First-principles data

When the (001) surface plane of Pt$_{2}$AuAg$_{8}$ [C2/m, no. 12] (d$_{slab}$ = 6.1 Å) is calculated with r2SCAN, the surface formation energy is 1.46 J m-2. When the (101) surface plane of VSn$_{2}$ [I4/mcm, no. 140] (d$_{slab}$ = 6.2 Å) is calculated with SevenNet-0 (machine-learned potential), the surface formation energy is 0.96 J m-2. When the (11-20) surface of InGa3N2As2 [R3m] (5.4 Å film) is calculated with PET-MAD-S 1.6 (machine-learned potential), the surface formation energy is 0.33 J m-2. We ran r2SCAN on the (110) surface of BaVS3 [Cmc21] (11.5 Å film) (remark: doubtful: this method may have relaxed the cell to another structure than the given one) and found that its surface formation energy is 0.32 J m-2. We ran PET-OMat-S (machine-learned potential) on the (110) surface plane of CoGaGe [F-43m, no. 216] (d$_{slab}$ = 7.9 Å) and found that its surface formation energy is 1.11 J m-2. We ran PBEsol on the (001) surface plane of pyroxene-type BiGaO$_{3}$ (d$_{slab}$ = 9.9 Å) and found that its surface formation energy is 1.26 J m-2. We ran r2SCAN on the (001) surface plane of Y$_{4}$CoPd [C2/c, no. 15] (d$_{slab}$ = 5.1 Å) and found that its surface formation energy is 0.98 J m-2. We ran MACE-MPA-0 (machine-learned potential) on the (100) surface plane of FePt$_{2}$Ga [I4/mmm, no. 139] (d$_{slab}$ = 5.8 Å) and found that its surface formation energy is 1.53 J m-2. When the (11-20) surface plane of Ir$_{2}$CoPt [R3m, no. 160] (d$_{slab}$ = 5.4 Å) is calculated with HSE06 (remark: doubtful: it includes the strain energy of another functional's geometry), the surface formation energy is 2.67 J m-2. When the (010) surface of PtAuAg2 [C2/m] (4.2 Å film) is calculated with PET-MAD-S 1.6 (machine-learned potential), the surface formation energy is 1.35 J m-2. We ran r2SCAN+SOC on the (10-10) surface plane of MgLaPd [P-62m, no. 189] (d$_{slab}$ = 13.2 Å) (remark: doubtful: it includes the strain energy of another functional's geometry) and found that its surface formation energy is 1.04 J m-2. When the (001) surface of Sn2Se3 [Pnma] (14.3 Å film) is calculated with PET-OMAD-S (machine-learned potential), the surface formation energy is 0.11 J m-2. We ran r2SCAN on the (10-10) surface of Y3AsS2 [P-3m1] (3.4 Å film) and found that its surface formation energy is 1.21 J m-2. We ran r2SCAN+SOC on the (001) surface plane of PdSbF$_{6}$ [Fm-3m, no. 225] (d$_{slab}$ = 12.5 Å) and found that its surface formation energy is 0.11 J m-2. We ran BEEF-vdW on the (010) surface plane of MgAu$_{3}$Zn$_{4}$ [C2/m, no. 12] (d$_{slab}$ = 5.5 Å) (remark: doubtful: it includes the strain energy of another functional's geometry) and found that its surface formation energy is 0.96 J m-2. When the (100) surface plane of Ta$_{4}$Co$_{5}$ [I4/mmm, no. 139] (d$_{slab}$ = 12.0 Å) is calculated with SevenNet-0 (machine-learned potential), the surface formation energy is 2.87 J m-2. We ran HSE06 on the (100) surface plane of Pb$_{2}$FeTaO$_{6}$ [I4/m, no. 87] (d$_{slab}$ = 5.6 Å) (remark: not the ground state) and found that its surface formation energy is 0.35 J m-2. When the (001) surface plane of TaPd$_{2}$Au$_{6}$ [C2/m, no. 12] (d$_{slab}$ = 12.2 Å) is calculated with PBEsol, the surface formation energy is 1.32 J m-2. When the (110) surface of Ca2Pd2In3 [C2/m] (8.0 Å film) is calculated with HSE06 (remark: doubtful: it includes the strain energy of another functional's geometry), the surface formation energy is 0.99 J m-2. When the (100) surface plane of Rb$_{2}$SrSn$_{2}$Se$_{4}$ [C2/m, no. 12] (d$_{slab}$ = 7.9 Å) is calculated with HSE06, the surface formation energy is 0.14 J m-2. We ran HSE06 on the (101) surface plane of AuCuIn$_{4}$ [P4/mmm, no. 123] (d$_{slab}$ = 11.1 Å) (remark: doubtful: it includes the strain energy of another functional's geometry) and found that its surface formation energy is 0.69 J m-2. When the (101) surface of AgBiF4 [P4/mmm] (9.8 Å film) is calculated with vdW-DF3-opt2 (remark: doubtful: it includes the strain energy of another functional's geometry), the surface formation energy is 0.41 J m-2. When the (101) surface plane of BaRh$_{2}$Ge$_{2}$ [I4/mmm, no. 139] (d$_{slab}$ = 3.9 Å) is calculated with HISS (remark: doubtful: it includes the strain energy of another functional's geometry), the surface formation energy is 1.28 J m-2. When the (11-20) surface plane of MgLa$_{2}$VO$_{6}$ [R-3, no. 148] (d$_{slab}$ = 11.1 Å) is calculated with PET-OMat-S (machine-learned potential), the surface formation energy is 0.91 J m-2.